Computed values

Th2N2Se [P-3m1] by PET-OMat, on slabs that it relaxed and DFT didn't => mean surface energy of the equilibrium shape, from slabs that a learned potential alone relaxed 0.72 J/m², share of the equilibrium shape on its main form of face, from slabs that a learned potential alone relaxed 86 %, flatness of the equilibrium shape, from slabs that a learned potential alone relaxed 1, elongation of the equilibrium shape, from slabs that a learned potential alone relaxed 1.31, sphericity of the equilibrium shape, from slabs that a learned potential alone relaxed 0.82
ScNi [Pm-3m], (111) slab, no spin by r²SCAN => work function 3.31 eV
Ba-doped Al18Ga18N36 by HSE06 configuration-coordinate curves (equal parabolas), with PBE+U band edges corrected to HSE06 => barrier to hole capture 0.646 eV
NiRh2Te4 [C2/m] by r²SCAN => volume 21.7 Å³ per atom